Calculated properties

| crystal | space group | case | functional | z_max − z_min of the non-H nuclei in the slab [angstrom] | closest contact distance among atoms other than hydrogen [angstrom] |
|---|---|---|---|---|---|
| GeSi3 | R3m | (11-20) surface, 9.7 Å film, hydrogen-capped | PBEsol | 7.786 | 2.339 |
| 3C-silicon carbide | F-43m | (110)-oriented surface, 9.2 Å film, hydrogen-capped | r2SCAN | 7.669 | 1.864 |
| SnSi2Ge3 | Pmn21 | (100) surface, 6.1 Å film, hydrogen-capped | r2SCAN | 4.287 | 2.383 |
| diamond-cubic Ge | Fd-3m | (001) surface, 5.8 Å film, hydrogen-capped | PBE | 4.208 | 2.467 |
| monoclinic ordered Ge0.8Si0.2 | C2/m | (100)-oriented surface, 17.4 Å film, hydrogen-capped | PBE | 16.24 | 2.367 |
| SiSn | Pmm2 | (100) surface, 6.4 Å film, hydrogen-capped | PBE | 4.482 | 2.352 |
| trigonal ordered Sn0.75Si0.25 | P3m1 | (11-20)-oriented surface, 4.4 Å film, hydrogen-capped | PBEsol | 2.266 | 2.571 |
| SnGe | F-43m | (110) surface, 4.3 Å film, hydrogen-capped | PBEsol | 2.107 | 2.607 |
| zinc-blende Si0.5Ge0.5 | - | (110)-oriented surface, 15.7 Å film, hydrogen-capped | r2SCAN | 13.67 | 2.383 |
| alpha-Sn | Fd-3m | (110) surface, 11.7 Å film, hydrogen-capped | PBE | 9.272 | 2.847 |
| monoclinic ordered Sn0.25Ge0.75 | C2/m | (001)-oriented surface, 14.3 Å film, hydrogen-capped | PBEsol | 12.46 | 2.451 |
| silicon (Si) | - | (001)-oriented surface, 5.5 Å film, hydrogen-capped | PBE | 4.048 | 2.355 |
| trigonal SnGeSi | P3m1 | (11-20)-oriented surface, 4.2 Å film, hydrogen-capped | r2SCAN | 2.199 | 2.380 |
| trigonal Ge2Si | P3m1 | (11-20)-oriented surface, 4.0 Å film, hydrogen-capped | PBEsol | 1.970 | 2.384 |
| Sn2GeSi | R3m | (11-20) surface, 8.6 Å film, hydrogen-capped | PBEsol | 6.423 | 2.578 |
| Sn2SiGe3 | P3m1 | (11-20) surface, 4.2 Å film, hydrogen-capped | PBEsol | 2.234 | 2.392 |
| hexagonal diamond (carbon) | - | (0001)-oriented surface, 18.7 Å film, hydrogen-capped | PBEsol | 17.14 | 1.526 |
| Ge5Si | P3m1 | (11-20) surface, 4.0 Å film, hydrogen-capped | PBE | 1.976 | 2.405 |
| orthorhombic GeSi5 | Imm2 | (100)-oriented surface, 7.8 Å film, hydrogen-capped | PBE | 5.846 | 2.355 |
| orthorhombic ordered Sn0.25Si0.75 | Pmn21 | (100)-oriented surface, 4.0 Å film, hydrogen-capped | r2SCAN | 2.158 | 2.339 |
| orthorhombic ordered Ge0.125Si0.875 | Cmm2 | (010)-oriented surface, 19.0 Å film, hydrogen-capped | PBE | 17.62 | 2.358 |
| rhombohedral ordered Sn0.25Si0.25Ge0.5 | R3m | (11-20)-oriented surface, 4.2 Å film, hydrogen-capped | PBE | 2.173 | 2.411 |
| rhombohedral ordered Si0.25Ge0.75 | R3m | (11-20)-oriented surface, 4.0 Å film, hydrogen-capped | PBE | 1.977 | 2.404 |
| trigonal ordered Si0.5Ge0.25Sn0.25 | P3m1 | (11-20)-oriented surface, 8.1 Å film, hydrogen-capped | PBEsol | 6.425 | 2.358 |